Ba<sub>3</sub>LiZn<sub>2</sub>Cd<sub>3</sub>Ga<sub>6</sub> (C2) by r2SCAN+D4 (remark: doubtful: it includes the strain energy of another functional's geometry) -> mixing enthalpy with respect to Imm2 BaZnCdGa<sub>2</sub> and Imm2 BaLiCdGa<sub>2</sub> 0.175 meV atom⁻¹